DFT results

| crystal | case | method | bond length d_F–C to the substrate before the impulse [Å] | initial Bader charge of the F recoil atom [e] |
|---|---|---|---|---|
| initially bare diamond(100), with symmetric dimers (2×1), then modified (added F: 4.0 per nm²) | recoil ejection of F from the surface, momentum imparted along the outward normal to the topmost atom, F, held to the surface by 1 F-C bond, 1.01 nm² surface cell at 0 K | DFT (r2SCAN) | 1.38 | -0.66 |